{"formula": "Mo(Ru) Σ3 (111)/[1-10] symmetric tilt grain boundary, bcc Mo host with Ru at the boundary", "case": "area per solute atom of 0.69 nm²", "xc": "DFT-r2SCAN", "remark": "this method missed its lab check", "segregation energy from a substitutional site in bulk Mo (negative if bound) (most stable site) [eV]": -1.18}